formula & symmetry & method & result \\
\hline
(1 3 0)-oriented ThAl$_4$C$_4$ surface & No. 87 & r²SCAN & VBM depth below vacuum 4.23 eV \\
YAlC & No. 63 & r²SCAN & formation energy -0.33 eV atom⁻¹ \\